First-principles data

crystal, symmetry, case, method, ΔHf [eV atom⁻¹]
AgAuAl2S4, P3m1, 1 + 1 superlattice, r2SCAN, -0.78